Al2NP (space group P3m1) | DFT-LDA | bulk modulus 118 GPa
WHf4C5 (space group R-3m) | MACE-MPA-0 (machine-learned potential) | bulk modulus 312 GPa